First-principles data

compound	space group	system	theory	remark	result
Al2B6P2Sb5As	Cm, no. 8	-	HSE06	doubtful: it includes the strain energy of another functional's geometry	formation energy per atom 0.26 eV atom⁻¹
CoNi3Si8	Cmmm, no. 65	ε_biax = +0.75% in the (010) plane	PBEsol	-	average volume per atom 12.9 Å³ per atom
Rb2SrZn2S4	C2/m, no. 12	-	HSE06	-	calculated smallest direct gap 3.402 eV
Ag4In	R-3m, no. 166	-	MACE-MPA-0 (machine-learned potential)	-	bulk modulus B0 67 GPa